DFT results

gaseous VOBr2⁺, singlet, cation of: dibromooxovanadium | ωB97X-D3(BJ) | V–O interatomic distance 1.515 angstrom | distance from central V to ligand Br 2.206 angstrom | θ_Br-V-Br 111 deg | θ_Br-V-O 109 deg